1. BaHf0.75Ti0.25O3/LaAl0.5Lu0.5O3 on PrScO3(001): a dielectric-dependent hybrid + spin-orbit coupling hole barrier from the first layer into the second -0.411 eV, calculated first layer's gap 4.53 eV, calculated second layer's gap 6.42 eV